r²SCAN gives Sr3InGa3 [C2/m] a Sr 4d contribution to N(EF) in states per eV per Sr atom of 0.45, an In 5s contribution to N(EF) in states per eV per In atom of 0.020, an In 5p contribution to N(EF) in states per eV per In atom of 0.25, a Ga 4s contribution to N(EF) in states per eV per Ga atom of 0.024 and a Ga 4p contribution to N(EF) in states per eV per Ga atom of 0.64. r²SCAN predicts that Ti2MnNiIr2Ga2 [P-4m2] has a total DOS at the Fermi energy calculated with SOC of 0.36 per eV per atom. r²SCAN gives TlAcTeO6 [P-31c] an electron occupation of the 5f subshell per actinium atom of 0.4, a mean energy of the filled actinium 5f states measured from the valence band edge of -2.09 eV, an electron occupation of the 5s subshell per tellurium atom of 0.7, a mean energy of the filled tellurium 5s states measured from the valence band edge of -8.81 eV, an electron occupation of the 5p subshell per tellurium atom of 1.3 and a mean energy of the filled tellurium 5p states measured from the valence band edge of -4.75 eV. r²SCAN gives La4Ir3 [R-3m] a calculated Eg of 0.00 eV. r²SCAN gives Ti3NbIr2 [Cmmm] a lightness (L*) of 84, a CIELAB a* of 0.00, a b* of 7 and a CIELAB chroma C* of 7. r²SCAN gives Mg4Pd3Sn8 [P-4m2] an ε1 at 633 nm of -15 and a dielectric loss factor ε″ at 633 nm wavelength of 25. r²SCAN gives La2CuAu [Pmn21] an ε1 at 633 nm of -8.6 and a dielectric loss factor ε″ at 633 nm wavelength of 13. r²SCAN gives ScTiCoIr [F-43m] a site-projected magnetic moment of Sc of -0.12 μ_B, a site-projected magnetic moment of Ti of -0.22 μ_B, a site-projected magnetic moment of Co of 1.54 μ_B and a site-projected magnetic moment of Ir of 0.17 μ_B. r²SCAN predicts that Ba2MgAg6Al [R-3m] has an ε1 at 633 nm of -13 and a dielectric loss factor ε″ at 633 nm wavelength of 11. r²SCAN gives NaCu4As2 [R-3m] an As quadrupolar coupling magnitude of 30.8 MHz and a highest As NQR frequency of 15.4 MHz. r²SCAN gives SrRuSi [P4/nmm] (remark: metallic, and in good metals electrons carry most of the heat) a bulk-to-shear modulus ratio of 1.14, a longitudinal sound velocity of 3.89 km/s, a vt of 2.47 km/s, an average speed of sound of 2.72 km/s, a Debye temperature θD of 275 K and a minimum phonon thermal conductivity of 0.57 W/(m K). r²SCAN predicts that CdAl2SiO6 [C2/c] has an electron band mass of 0.46 m0. r²SCAN gives Co2Te3 [R-3c] a Bader partial charge averaged over Co sites of 0.23 e and a Bader partial charge averaged over Te sites of -0.15 e. r²SCAN predicts that Zr2NiAl8 [P4/mmm] has an interband ε2 at 0.5 eV of 84, an interband ε2 at 0.75 eV of 44, an interband ε2 at 1 eV of 33, an interband ε2 at 1.25 eV of 28, an interband ε2 at 1.5 eV of 19 and an interband ε2 at 2 eV of 17. r²SCAN gives SrPdGa4 [Cmcm] an interband ε2 at 3 eV of 9.5 and an interband ε2 at 5 eV of 5.0. r²SCAN gives Zr5Si4 [P63/mcm] an incompressibility of 135 GPa. r²SCAN gives Rb3Ca2PaO6 [C2/m] a formation energy per atom of -2.84 eV per atom. r²SCAN predicts that HfMnNiAl5 [I4mm] has an electron occupation of the 5d subshell per hafnium atom of 3.6, a band center ε_5d − EF of occupied Hf states of -2.55 eV, an electron occupation of the 3d subshell per manganese atom of 5.9, a band center ε_3d − EF of occupied Mn states of -2.71 eV, an electron occupation of the 3d subshell per nickel atom of 8.9 and a band center ε_3d − EF of occupied Ni states of -2.38 eV. r²SCAN predicts that Nb2GaSb3 [P-4m2] has a shear modulus G of 84.0 GPa, a modulus of elasticity of 205 GPa, a Poisson's ratio of 0.22, a density ρ of 8.40 g cm⁻³, a B of 122 GPa and a universal anisotropy factor AU of 0.16. r²SCAN predicts that TaOs3Be8 [P3m1] has an optical absorption per unit volume of a small spherical particle in water between 400 and 700 nm of 10 μm²/μm³ and an optical absorption per unit volume of a small spherical particle in water between 700 and 1350 nm of 4.3 μm²/μm³. r²SCAN predicts that Pt4Cu3Sb [I4/mmm] has a plasma energy of 6.19 eV, a square root of the mean-square Fermi velocity of 8.25 ×10⁵ m/s, a ρλ of 11.1 ×10⁻¹⁶ Ω m², a lowest plasma frequency ωp of 5.67 eV, a largest principal plasma frequency of 7.13 eV and a ρ × λ (best axis) of 8.67 ×10⁻¹⁶ Ω m². r²SCAN gives BaSr3Sn2 [Pmc21] a linear pressure coefficient of Eg of -33.4 meV/GPa, a calculated band-gap deformation potential dE_g/d ln V of 0.87 eV, a calculated rate of change of the minimum vertical gap with the natural logarithm of volume of 0.87 eV and a B of 26.0 GPa. r²SCAN+rVV10 predicts that Li2TlReCl8 [P-1] has a site-projected magnetic moment of Tl of -0.18 μ_B and a site-projected magnetic moment of Re of 1.59 μ_B. r²SCAN+U+rVV10 gives CdI2-type vanadium diiodide [P-3m1] a highest spin moment in any atom-centred sphere of 2.69 μ_B. r²SCAN gives copper niobate [C2] an effective valence band density of states (300 K) of 3.5e+20 per cm³, an energy offset ΔE to the next same-spin valence band of 0.06 eV and an energy offset to the valence-band maximum of the other spin channel of 0.52 eV. r²SCAN gives Ca2MgS3 [P-3m1] a formation energy per atom of -2.17 eV per atom. r²SCAN gives CsSnBO3 [P213] an average volume per atom of 21.2 A^3/atom. r²SCAN predicts that DyCuGe [P63mc] has an average volume per atom of 18.7 A^3/atom. r²SCAN+rVV10 gives Ba2SbAt [R-3m] a minimum barium–antimony bond distance d_min of 3.43 Å and a minimum barium–astatine bond distance d_min of 3.78 Å. r²SCAN with spin–orbit coupling gives GeS [P42/mnm] a valence-band spin splitting of 0.00 meV, a valence-band spin-splitting coefficient α of 0.00 eV Å, a spin splitting of the conduction band of 0.00 meV and a SOC-induced spin-splitting parameter α (conduction band) of 0.00 eV Å. r²SCAN gives Fe2TiIn [P4/mmm] a mean Bader atomic volume of iron of 15.6 Å³, a mean Bader atomic volume of titanium of 11.0 Å³ and a mean Bader atomic volume of indium of 18.7 Å³. r²SCAN predicts that MgAu14Ga [P4/mmm] has an average volume per atom of 17.4 A^3/atom.